When Sr2AlGeP in P21/m, no. 11 is calculated with DFT-r2SCAN, the ⟨d_NN⟩ for P is 2.275 Å.